[RPBE//rev-vdW-DF2] Al(C2H5)(dmap) adsorbed on Al-terminated θ-CuAl2(001), dmap: 1-dimethylamino-2-propoxide (remark: the same calculation in rev-vdW-DF2 missed its lab check): formation energy E_f with respect to solid aluminum and gaseous CH₄, H₂O, NH₃ and H₂ = 5.74 eV
[HSE06 (partly with r2SCAN force constants) + T-matrix and Boltzmann transport] IGZO (R3m), point defect Ti_In, ordered cell, q = +1, no phonon-electron scattering, n_def = 1e20 cm⁻³, isotropic average (remark: the same calculation in r2SCAN missed its lab check on dopants that give free carriers; the defect's scattering is probably a little low; the change in the bonds probably reaches beyond the atoms calculated; the real, disordered material conducts heat much less well; probably a little high, from the phonon mesh): suppression of the phonon thermal conductivity at 300 K = 12 %, excess thermal resistivity at 300 K = 5.2 m K/kW
[r2SCAN+rVV10] hydroxyl-terminated monoclinic HfO₂(1̄11) with 2.3 terminal and 2.3 bridged OH per nm² plus 2.3 coadsorbed H₂O per nm², band of the O-H stretch of OH bonded to Hf (3 modes per cell), 1.3 nm² per periodic cell (remark: not checked against measurements): surface-normal component of the infrared intensity per cell = 20 km/mol
[HSE06] hafnium zirconate (Cmmm), point defect N_O, at the 4g position coordinated by 1 Hf and 2 Zr atoms, mean bond length 2.10 Å: closest nitrogen–oxygen distance, charge state +5 = 1.24 Å, off-center displacement of N (charge state +5) = 1.97 Å, closest nitrogen–hafnium distance, charge state 0 = 2.14 Å, off-center displacement of N (charge state 0) = 0.01 Å
[LAK on r2SCAN geometries] non-crystalline In–Ga–Zn oxide with [In]:[Ga]:[Zn] = 1:1:2, O atom (bonded to 2 In and 2 Zn; 3.78 Å from the defect) at an O vacancy holding two H (charge +2; as one H on metal and a hydroxyl; the missing O was bonded to 1 In and 3 Zn; nearest metals Zn at 2.0 Å, Zn at 2.0 Å, In at 2.1 Å, Zn at 2.4 Å and Zn at 3.6 Å) (remark: such values missed their lab check; a learned potential made the glass): ¹⁷O QCC (C_Q) = 1.75 MHz
[ωB97M-V//ωB97X-D3(BJ)] the gas-phase protolysis Zn(C2H5)2 + HCl → Zn(C2H5)Cl + C2H6: Δ_rH(298 K) = -170.9 kJ/mol, free enthalpy of reaction Δ_rG at 100 °C and 1 bar = -170.0 kJ/mol, free enthalpy of reaction Δ_rG at 200 °C and 1 bar = -169.9 kJ/mol, free enthalpy of reaction Δ_rG at 300 °C and 1 bar = -169.7 kJ/mol, free enthalpy of reaction Δ_rG at 400 °C and 1 bar = -169.3 kJ/mol
[transition-state theory on r2SCAN+rVV10] bare Mo(110), reaction Mo(cht)(CO)3 → Mo(cht)(CO)2* + CO* (Mo(cht)(CO)3 = tricarbonyl(cycloheptatriene)molybdenum) at a full inhibitor layer of acetylacetone (enol) (bound by Hacac → C5H7O2* + ½ H2; 3.3 per nm²), 1.54 nm² cell, gas at 10 Pa (remark: not checked against measurements; from a constrained structure, not a true saddle; the final products' energy is unknown; with estimated vibrations): common logarithm of the net per-site reaction rate in s⁻¹ at 150 °C, competition from other reactions ignored = -40.6, common logarithm of the net per-site reaction rate in s⁻¹ at 250 °C, competition from other reactions ignored = -33.7, common logarithm of the net per-site reaction rate in s⁻¹ at 350 °C, competition from other reactions ignored = -29.0
[r²SCAN] amorphous In-Ga-Zn oxide (In:Ga:Zn = 3:1:2), O atom (bonded to 2 In, 1 Ga and 1 Zn at 1.88 to 2.19 Å), defect-free, quenched sample 7 (remark: such values missed their lab check; a learned potential made the glass): ¹⁷O QCC (C_Q) = 2.39 MHz, electric field gradient asymmetry parameter = 0.21
[RPBE] threefold-coordinated Ga atom with one dangling bond and three N neighbours, near the interface between Al₂O₃ and Al₀.₂₅Ga₀.₇₅N(0001), 0.9 Å into the Al0.25Ga0.75N from interface 1, the Ga face, (0001), of Al0.25Ga0.75N against Al2O3, total charge 0, reaction: Ga• + H2O → Ga-OH + H (remark: one path at one site in one model; the released atom ends up bonded, not free; not checked against measurements): transition-state energy relative to the isolated neutral dangling bond and gas-phase H₂O = 2.30 eV, energy of the final state with respect to the neutral dangling bond plus free H₂O = 1.93 eV
[r2SCAN-D4/SMD//B3LYP-D4 with no outer waters and a literature proton hydration energy] the aqueous equilibrium [TaF5(OH)]⁻ ⇌ [TaOF5]²⁻ + H⁺ (remark: the same calculation in ωB97M-V/SMD missed its lab check; the method's mean absolute error on like measurements is 4.0 log units): pK_a at 25 °C = 9.5
[ωB97X-D3(BJ)] gaseous Si(vinyl)F2, name: difluoro(vinyl)silicon: distance from central Si to ligand C = 1.852 Å, distance from central Si to ligand F = 1.602 Å, minimum bond angle θ(C–Si–F) = 108 degrees, maximum C-Si-F angle = 110 degrees, F–Si–F interatomic angle = 107 degrees
[r2SCAN+rVV10 in VASP] iPrOH adsorbed on β-Si3N4(0001) with 6.0 NH2 and 6.0 NH per nm², molecular adsorption, coverage 0.67 nm⁻² (remark: not checked against measurements): adsorption energy (negative if bound) = -0.61 eV